Calculated properties

When bulk BN (cubic, F-43m) is measured, the band gap is 6.4 eV.
Q: What does PBE0@PBE give for BN(110) (F-43m) (12.7 Å thick film)?
A: The calculated bandgap is 4.68 eV.